DFT results

compound & system & functional & remark & activation energy from the adsorbed state [eV] & effective energy barrier (largest climb from any state to any later state on the path) [eV] \\
\hline
hydroxylated α-cristobalite SiO2(101) with 4.9 single silanols per nm² & reaction O-ZnMe* + O3 → O-Zn(OOOMe)* (oxidant's insertion; following O-H* + ZnMe2 → O-ZnMe* + CH4; the grafted Zn is bonded to one O of the surface), 1.63 nm² slab cell & RPBE//r2SCAN+rVV10 & not checked against measurements; a spin crossing wasn't calculated; its electronic state is in doubt; one determinant describes ozone poorly; the surface has already gained unpaired spins & -0.01 & 0.20 \\